Simulation summary

When an O atom (bonded to 3 In and 1 Zn; 3.29 Å from the defect) at an O vacancy with one H 2.8 Å away (charge -1; as H on metal; the missing O was bonded to 2 In, 1 Ga and 1 Zn; the metals nearest to the vacant site are In at 1.5 Å, In at 2.1 Å, Zn at 2.2 Å, Ga at 2.2 Å and Ga at 3.4 Å) in amorphous In-Ga-Zn oxide (In:Ga:Zn = 3:1:2) is calculated with r2SCAN (remark: not checked against measurements; a learned potential made the glass; metals trap two of the electrons, and in HSE06 such forms are almost never as stable as charge +1; without the cell's charged background, about 0.2 eV higher per unit of positive charge; with the core hole its sign may differ), the initial-state O 1s binding-energy shift (relative to its element's mean in the defect-free film) is -0.08 eV and the initial-state O 1s binding-energy shift (relative to the same atom without the defect) is -0.17 eV.

When an O atom (bonded to 1 In, 1 Ga and 1 Zn; 2.62 Å from the defect) at an O vacancy with one H 4.1 Å away (charge -1; as H on metal; the missing O was bonded to 2 Ga and 1 Zn; the metals nearest to the vacant site are In at 2.0 Å, In at 2.1 Å, In at 2.4 Å, Ga at 2.8 Å and Ga at 3.5 Å) in amorphous form of InGaZnO4 is calculated with r2SCAN (remark: not checked against measurements; a learned potential made the glass; it may ionize in a larger cell; metals trap two of the electrons, and in HSE06 such forms are almost never as stable as charge +1; without the cell's charged background, about 0.2 eV higher per unit of positive charge; with the core hole its sign may differ), the initial-state O 1s binding-energy shift (relative to its element's mean in the defect-free film) is -0.29 eV and the initial-state O 1s binding-energy shift (relative to the same atom without the defect) is -0.40 eV.

We ran r2SCAN on an O atom (bonded to 1 In, 1 Ga and 1 Zn; 2.43 Å from the defect) at an O vacancy holding one H (charge -1; as H on metal; the missing O was bonded to 2 In, 1 Ga and 1 Zn; nearest metals Zn at 1.8 Å, Ga at 2.0 Å, In at 2.2 Å, In at 2.6 Å and In at 3.3 Å) in amorphous mixed oxide of indium, gallium and zinc in the atomic proportions 3:2:1 (remark: not checked against measurements; a learned potential made the glass; it may ionize in a larger cell; metals trap two of the electrons, and in HSE06 such forms are almost never as stable as charge +1; includes a lasting rearrangement of the glass; without the cell's charged background, about 0.2 eV higher per unit of positive charge; with the core hole its sign may differ) and found that its initial-state O 1s binding-energy shift (relative to its element's mean in the defect-free film) is 0.33 eV and its initial-state O 1s binding-energy shift (relative to the same atom without the defect) is 0.03 eV.

When an O atom (bonded to 4 Zn; 3.31 Å from the defect) at an O vacancy (charge 0; the missing O was bonded to 1 In and 3 Zn; nearest metals In at 2.1 Å, Zn at 2.2 Å, Zn at 2.5 Å, Zn at 2.7 Å and Zn at 3.1 Å) in amorphous In-Zn oxide (In:Zn = 1:5) is calculated with r2SCAN (remark: not checked against measurements; a learned potential made the glass; it may ionize in a larger cell; with the core hole its sign may differ), the initial-state O 1s binding-energy shift (relative to its element's mean in the defect-free film) is 0.81 eV and the initial-state O 1s binding-energy shift (relative to the same atom without the defect) is 0.27 eV.

We ran r2SCAN on an O atom (bonded to 3 Ga; 2.88 Å from the defect) at an O vacancy holding two H (charge 0; as two H on metals; the missing O was bonded to 2 Ga and 1 Zn; nearest metals Ga at 1.7 Å, Zn at 1.8 Å, Ga at 2.1 Å, Ga at 3.0 Å and Ga at 3.3 Å) in amorphous Ga-Zn oxide (Ga:Zn = 2:1) (remark: not checked against measurements; a learned potential made the glass; with the core hole its sign may differ) and found that its initial-state O 1s binding-energy shift (relative to its element's mean in the defect-free film) is 0.04 eV and its initial-state O 1s binding-energy shift (relative to the same atom without the defect) is -0.02 eV.

When an O atom (bonded to 4 In; 2.92 Å from the defect) at an O vacancy with one H 2.6 Å away (charge -1; as H on metal; the missing O was bonded to 3 In and 1 Zn; the metals nearest to the vacant site are Ga at 1.7 Å, In at 1.7 Å, In at 2.5 Å, In at 2.9 Å and Zn at 3.2 Å) in amorphous In-Ga-Zn oxide (In:Ga:Zn = 4:1:1) is calculated with r2SCAN (remark: not checked against measurements; a learned potential made the glass; metals trap two of the electrons, and in HSE06 such forms are almost never as stable as charge +1; without the cell's charged background, about 0.2 eV higher per unit of positive charge; with the core hole its sign may differ), the initial-state O 1s binding-energy shift (relative to its element's mean in the defect-free film) is 0.17 eV and the initial-state O 1s binding-energy shift (relative to the same atom without the defect) is -0.01 eV.

When an O atom (bonded to 2 Ga and 1 Zn; 2.62 Å from the defect) at interstitial H (charge -1; as a hydroxyl; nearest metals Zn at 2.5 Å, Zn at 2.6 Å, Zn at 3.0 Å, Ga at 3.0 Å and Zn at 3.2 Å) in amorphous Ga-Zn oxide (Ga:Zn = 1:1) is calculated with r2SCAN (remark: not checked against measurements; a learned potential made the glass; metals trap two of the electrons; without the cell's charged background, about 0.2 eV higher per unit of positive charge; with the core hole its sign may differ), the initial-state O 1s binding-energy shift (relative to its element's mean in the defect-free film) is 0.24 eV and the initial-state O 1s binding-energy shift (relative to the same atom without the defect) is 0.01 eV.

We ran r2SCAN on an O atom (bonded to 3 In; 3.05 Å from the defect) at an O vacancy (charge +2; the missing O was bonded to 2 In and 2 Ga; nearest metals Ga at 2.0 Å, Ga at 2.1 Å, In at 2.6 Å, In at 2.7 Å and In at 3.6 Å) in amorphous ternary oxide containing indium and gallium in a mole ratio of 3 to 1 (remark: not checked against measurements; a learned potential made the glass; without the cell's charged background, about 0.2 eV higher per unit of positive charge; with the core hole its sign may differ) and found that its initial-state O 1s binding-energy shift (relative to its element's mean in the defect-free film) is -0.79 eV and its initial-state O 1s binding-energy shift (relative to the same atom without the defect) is 0.17 eV.

We ran r2SCAN on an O atom (bonded to 2 In and 1 Zn; 3.32 Å from the defect) at an O vacancy holding one H (charge +1; as H on metal; the missing O was bonded to 2 In and 2 Zn; nearest metals Zn at 2.0 Å, In at 2.1 Å, In at 2.4 Å, Zn at 2.5 Å and Zn at 3.5 Å) in amorphous mixed oxide of indium, gallium and zinc in the atomic proportions 2:1:3 (remark: not checked against measurements; a learned potential made the glass; without the cell's charged background, about 0.2 eV higher per unit of positive charge; with the core hole its sign may differ) and found that its initial-state O 1s binding-energy shift (relative to its element's mean in the defect-free film) is -0.36 eV and its initial-state O 1s binding-energy shift (relative to the same atom without the defect) is 0.18 eV.

When an O atom (bonded to 2 Ga and 2 Zn; 3.91 Å from the defect) at an O vacancy holding one H (charge -1; as H on metal; the missing O was bonded to 1 Ga and 2 Zn; nearest metals Zn at 1.3 Å, Zn at 2.0 Å, Ga at 2.7 Å, Ga at 3.2 Å and Ga at 3.4 Å) in amorphous ternary oxide containing gallium and zinc in a mole ratio of 1 to 2 is calculated with r2SCAN (remark: not checked against measurements; a learned potential made the glass; metals trap two of the electrons, and in HSE06 such forms are almost never as stable as charge +1; without the cell's charged background, about 0.2 eV higher per unit of positive charge; with the core hole its sign may differ), the initial-state O 1s binding-energy shift (relative to its element's mean in the defect-free film) is -0.29 eV and the initial-state O 1s binding-energy shift (relative to the same atom without the defect) is 0.05 eV.

We ran r2SCAN on an O atom (of a hydroxyl; neighbours In at 2.24 Å (which has 5 O), In at 2.25 Å (6 O), In at 2.26 Å (5 O); H at 1.023 Å; 1.02 Å from the defect) at an O vacancy holding two H (charge +2; as one H on metal and a hydroxyl; the missing O was bonded to 2 In and 2 Zn; nearest metals In at 1.9 Å, Zn at 2.1 Å, Zn at 2.2 Å, In at 2.6 Å and Zn at 3.7 Å) in amorphous mixed oxide of indium, gallium and zinc in the atomic proportions 5:1:3 (remark: not checked against measurements; a learned potential made the glass; without the cell's charged background, about 0.2 eV higher per unit of positive charge; with the core hole its sign may differ) and found that its initial-state O 1s binding-energy shift (relative to its element's mean in the defect-free film) is 0.66 eV and its initial-state O 1s binding-energy shift (relative to the same atom without the defect) is 1.19 eV.

We ran r2SCAN on an O atom (bonded to 2 In and 1 Zn; 2.82 Å from the defect) at an O vacancy (charge +2; the missing O was bonded to 3 In; nearest metals In at 2.2 Å, In at 2.5 Å, In at 3.1 Å, Ga at 3.5 Å and In at 3.5 Å) in amorphous In-Ga-Zn oxide (In:Ga:Zn = 3:1:1) (remark: not checked against measurements; a learned potential made the glass; without the cell's charged background, about 0.2 eV higher per unit of positive charge; with the core hole its sign may differ) and found that its initial-state O 1s binding-energy shift (relative to its element's mean in the defect-free film) is -0.07 eV and its initial-state O 1s binding-energy shift (relative to the same atom without the defect) is 0.63 eV.

When an O atom (bonded to 3 In; 3.16 Å from the defect) at an O vacancy with one H 3.4 Å away (charge -1; as H on metal; the missing O was bonded to 3 In and 1 Zn; the metals nearest to the vacant site are Zn at 1.6 Å, In at 1.9 Å, In at 1.9 Å, In at 2.8 Å and In at 3.4 Å) in amorphous In-Zn oxide (In:Zn = 1:1) is calculated with r2SCAN (remark: not checked against measurements; a learned potential made the glass; it may ionize in a larger cell; metals trap two of the electrons, and in HSE06 such forms are almost never as stable as charge +1; without the cell's charged background, about 0.2 eV higher per unit of positive charge; with the core hole its sign may differ), the initial-state O 1s binding-energy shift (relative to its element's mean in the defect-free film) is -0.34 eV and the initial-state O 1s binding-energy shift (relative to the same atom without the defect) is -0.23 eV.

When an O atom (bonded to 1 In and 2 Zn; to 2 In and 2 Zn without the defect; 3.64 Å from the defect) at an O vacancy holding two H (charge +2; as one H on metal and a hydroxyl; the missing O was bonded to 1 In and 2 Zn; nearest metals Zn at 1.9 Å, Zn at 2.0 Å, In at 2.2 Å, Zn at 2.7 Å and Zn at 3.1 Å) in amorphous mixed oxide of indium, gallium and zinc in the atomic proportions 5:1:6 is calculated with r2SCAN (remark: not checked against measurements; a learned potential made the glass; without the cell's charged background, about 0.2 eV higher per unit of positive charge; with the core hole its sign may differ), the initial-state O 1s binding-energy shift (relative to its element's mean in the defect-free film) is -0.28 eV and the initial-state O 1s binding-energy shift (relative to the same atom without the defect) is -0.01 eV.

We ran r2SCAN on an O atom (of a hydroxyl; neighbours Ga at 1.98 Å (which has 5 O), In at 2.11 Å (4 O); H at 0.984 Å; 0.98 Å from the defect) at interstitial H (charge -1; as a hydroxyl; nearest metals Ga at 2.4 Å, In at 2.6 Å, Ga at 2.6 Å, Ga at 2.9 Å and In at 3.2 Å) in amorphous ternary oxide containing indium and gallium in a mole ratio of 1 to 5 (remark: not checked against measurements; a learned potential made the glass; metals trap two of the electrons, and in HSE06 such forms are almost never as stable as charge +1; includes a lasting rearrangement of the glass; without the cell's charged background, about 0.2 eV higher per unit of positive charge; with the core hole its sign may differ) and found that its initial-state O 1s binding-energy shift (relative to its element's mean in the defect-free film) is -0.13 eV and its initial-state O 1s binding-energy shift (relative to the same atom without the defect) is -0.27 eV.

We ran r2SCAN on an O atom (bonded to 2 In and 2 Zn; 3.65 Å from the defect) at interstitial H (charge -1; as H on metal; nearest metals Zn at 1.7 Å, Zn at 1.8 Å, In at 2.9 Å, Zn at 3.0 Å and Zn at 3.2 Å) in amorphous In-Zn oxide (In:Zn = 1:2) (remark: not checked against measurements; a learned potential made the glass; usually not the lowest form at this charge; without the cell's charged background, about 0.2 eV higher per unit of positive charge; with the core hole its sign may differ) and found that its initial-state O 1s binding-energy shift (relative to its element's mean in the defect-free film) is 0.04 eV and its initial-state O 1s binding-energy shift (relative to the same atom without the defect) is -0.09 eV.

When an O atom (bonded to 2 Ga and 1 Zn; 2.91 Å from the defect) at an O vacancy holding one H (charge -1; as H on metal; the missing O was bonded to 2 Ga and 1 Zn; nearest metals Ga at 1.5 Å, Ga at 1.7 Å, Zn at 2.1 Å, Zn at 3.2 Å and Zn at 3.4 Å) in amorphous mixed oxide of indium, gallium and zinc in the atomic proportions 1:1:2 is calculated with r2SCAN (remark: not checked against measurements; a learned potential made the glass; metals trap two of the electrons, and in HSE06 such forms are almost never as stable as charge +1; without the cell's charged background, about 0.2 eV higher per unit of positive charge; with the core hole its sign may differ), the initial-state O 1s binding-energy shift (relative to its element's mean in the defect-free film) is -0.08 eV and the initial-state O 1s binding-energy shift (relative to the same atom without the defect) is -0.12 eV.

We ran r2SCAN on an O atom (bonded to 3 Ga; 3.95 Å from the defect) at an O vacancy holding one H (charge +1; as H on metal; the missing O was bonded to 3 Ga; nearest metals Ga at 1.9 Å, Ga at 2.1 Å, Ga at 2.1 Å, Ga at 3.0 Å and Ga at 3.2 Å) in amorphous form of Ga2O3 (remark: not checked against measurements; a learned potential made the glass; without the cell's charged background, about 0.2 eV higher per unit of positive charge; with the core hole its sign may differ) and found that its initial-state O 1s binding-energy shift (relative to its element's mean in the defect-free film) is 0.05 eV and its initial-state O 1s binding-energy shift (relative to the same atom without the defect) is 0.33 eV.

When an O atom (bonded to 1 In and 2 Ga; to 1 In and 3 Ga without the defect; 2.81 Å from the defect) at interstitial H (charge -1; as a hydroxyl; nearest metals In at 2.6 Å, Ga at 2.8 Å, In at 2.9 Å, Ga at 3.0 Å and In at 3.1 Å) in amorphous mixed oxide of indium, gallium and zinc in the atomic proportions 2:3:1 is calculated with r2SCAN (remark: not checked against measurements; a learned potential made the glass; metals trap two of the electrons, and in HSE06 such forms are almost never as stable as charge +1; includes a lasting rearrangement of the glass; without the cell's charged background, about 0.2 eV higher per unit of positive charge; with the core hole its sign may differ), the initial-state O 1s binding-energy shift (relative to its element's mean in the defect-free film) is -0.04 eV and the initial-state O 1s binding-energy shift (relative to the same atom without the defect) is -0.62 eV.

When an O atom (bonded to 2 Ga and 2 Zn; to 2 Ga and 1 Zn without the defect; 2.42 Å from the defect) at an O vacancy with one H 2.8 Å away (charge -1; as H on metal; the missing O was bonded to 3 Ga; the metals nearest to the vacant site are Ga at 1.5 Å, Ga at 1.6 Å, Ga at 2.3 Å, Ga at 2.9 Å and Ga at 3.1 Å) in amorphous Ga-Zn oxide (Ga:Zn = 5:1) is calculated with r2SCAN (remark: not checked against measurements; a learned potential made the glass; metals trap two of the electrons; without the cell's charged background, about 0.2 eV higher per unit of positive charge; with the core hole its sign may differ), the initial-state O 1s binding-energy shift (relative to its element's mean in the defect-free film) is -0.43 eV and the initial-state O 1s binding-energy shift (relative to the same atom without the defect) is -0.15 eV.

We ran r2SCAN on an O atom (bonded to 3 In; 2.35 Å from the defect) at interstitial H (charge +1; as a hydroxyl; nearest metals In at 2.7 Å, In at 2.7 Å, In at 2.7 Å, In at 3.2 Å and In at 3.8 Å) in amorphous form of In2O3 (remark: not checked against measurements; a learned potential made the glass; the structure isn't a minimum in HSE06; without the cell's charged background, about 0.2 eV higher per unit of positive charge; with the core hole its sign may differ) and found that its initial-state O 1s binding-energy shift (relative to its element's mean in the defect-free film) is -0.12 eV and its initial-state O 1s binding-energy shift (relative to the same atom without the defect) is 0.26 eV.

When an O atom (bonded to 2 In and 1 Zn; 2.66 Å from the defect) at interstitial H (charge -1; as H on metal; nearest metals Ga at 1.6 Å, Ga at 1.9 Å, Zn at 3.1 Å, In at 3.1 Å and Ga at 3.4 Å) in amorphous mixed oxide of indium, gallium and zinc in the atomic proportions 2:1:2 is calculated with r2SCAN (remark: not checked against measurements; a learned potential made the glass; usually not the lowest form at this charge; includes a lasting rearrangement of the glass; without the cell's charged background, about 0.2 eV higher per unit of positive charge; with the core hole its sign may differ), the initial-state O 1s binding-energy shift (relative to its element's mean in the defect-free film) is -0.14 eV and the initial-state O 1s binding-energy shift (relative to the same atom without the defect) is 0.75 eV.

When an O atom (bonded to 3 In; to 3 In and 1 Zn without the defect; 2.25 Å from the defect) at an O vacancy (charge +2; the missing O was bonded to 4 In; nearest metals In at 2.1 Å, In at 2.4 Å, In at 2.4 Å, In at 2.7 Å and In at 3.6 Å) in amorphous mixed oxide of indium, gallium and zinc in the atomic proportions 10:1:1 is calculated with r2SCAN (remark: not checked against measurements; a learned potential made the glass; without the cell's charged background, about 0.2 eV higher per unit of positive charge; with the core hole its sign may differ), the initial-state O 1s binding-energy shift (relative to its element's mean in the defect-free film) is 0.40 eV and the initial-state O 1s binding-energy shift (relative to the same atom without the defect) is 0.30 eV.

We ran r2SCAN on an O atom (bonded to 1 In and 2 Ga; 2.82 Å from the defect) at interstitial H (charge -1; as a hydroxyl; nearest metals Ga at 2.5 Å, Ga at 2.5 Å, Ga at 2.5 Å, Ga at 2.6 Å and In at 2.8 Å) in amorphous ternary oxide containing indium and gallium in a mole ratio of 1 to 2 (remark: not checked against measurements; a learned potential made the glass; metals trap two of the electrons, and in HSE06 such forms are almost never as stable as charge +1; includes a lasting rearrangement of the glass; without the cell's charged background, about 0.2 eV higher per unit of positive charge; with the core hole its sign may differ) and found that its initial-state O 1s binding-energy shift (relative to its element's mean in the defect-free film) is -0.51 eV and its initial-state O 1s binding-energy shift (relative to the same atom without the defect) is 0.12 eV.

When an O atom (bonded to 2 In and 2 Ga; to 1 In and 2 Ga without the defect; 2.80 Å from the defect) at an O vacancy holding one H (charge +1; as H on metal; the missing O was bonded to 1 In and 2 Ga; nearest metals Ga at 2.1 Å, In at 2.5 Å, Ga at 2.6 Å, Ga at 3.2 Å and Ga at 3.4 Å) in amorphous mixed oxide of indium, gallium and zinc in the atomic proportions 1:4:1 is calculated with r2SCAN (remark: not checked against measurements; a learned potential made the glass; without the cell's charged background, about 0.2 eV higher per unit of positive charge; with the core hole its sign may differ), the initial-state O 1s binding-energy shift (relative to its element's mean in the defect-free film) is -0.19 eV and the initial-state O 1s binding-energy shift (relative to the same atom without the defect) is 0.12 eV.

When an O atom (bonded to 2 Ga and 2 Zn; 3.88 Å from the defect) at an O vacancy holding two H (charge +2; as one H on metal and a hydroxyl; the missing O was bonded to 1 Ga and 3 Zn; nearest metals Ga at 1.8 Å, Zn at 1.9 Å, Zn at 2.5 Å, Ga at 3.2 Å and Zn at 3.2 Å) in amorphous ternary oxide containing gallium and zinc in a mole ratio of 1 to 5 is calculated with r2SCAN (remark: not checked against measurements; a learned potential made the glass; without the cell's charged background, about 0.2 eV higher per unit of positive charge; with the core hole its sign may differ), the initial-state O 1s binding-energy shift (relative to its element's mean in the defect-free film) is 0.66 eV and the initial-state O 1s binding-energy shift (relative to the same atom without the defect) is -0.26 eV.

When an O atom (bonded to 3 In; 3.56 Å from the defect) at an O vacancy with one H 2.1 Å away (charge -1; as H on metal; the missing O was bonded to 2 Ga and 1 Zn; the metals nearest to the vacant site are Ga at 1.6 Å, Zn at 1.9 Å, Ga at 1.9 Å, Ga at 2.7 Å and Zn at 3.4 Å) in amorphous mixed oxide of indium, gallium and zinc in the atomic proportions 2:1:1 is calculated with r2SCAN (remark: not checked against measurements; a learned potential made the glass; it may ionize in a larger cell; metals trap two of the electrons, and in HSE06 such forms are almost never as stable as charge +1; without the cell's charged background, about 0.2 eV higher per unit of positive charge; with the core hole its sign may differ), the initial-state O 1s binding-energy shift (relative to its element's mean in the defect-free film) is 0.40 eV and the initial-state O 1s binding-energy shift (relative to the same atom without the defect) is 0.03 eV.

When an O atom (bonded to 2 In and 2 Zn; 3.80 Å from the defect) at interstitial H (charge -1; as a hydroxyl; nearest metals Zn at 2.1 Å, Zn at 2.4 Å, In at 2.7 Å, In at 2.8 Å and In at 2.9 Å) in amorphous ternary oxide containing indium and zinc in a mole ratio of 2 to 1 is calculated with r2SCAN (remark: not checked against measurements; a learned potential made the glass; it may ionize in a larger cell; metals trap two of the electrons, and in HSE06 such forms are almost never as stable as charge +1; without the cell's charged background, about 0.2 eV higher per unit of positive charge; with the core hole its sign may differ), the initial-state O 1s binding-energy shift (relative to its element's mean in the defect-free film) is -0.09 eV and the initial-state O 1s binding-energy shift (relative to the same atom without the defect) is 0.07 eV.

We ran r2SCAN on an O atom (neighbours In at 2.02 Å (which has 5 O), In at 2.08 Å (6 O), In at 2.09 Å (5 O)) in amorphous ternary oxide containing indium and gallium in a mole ratio of 1 to 1 (pristine structure from quench run 6) (remark: not checked against measurements; a learned potential made the glass) and found that its initial-state O 1s binding-energy shift (relative to its element's mean in the defect-free film) is 0.18 eV.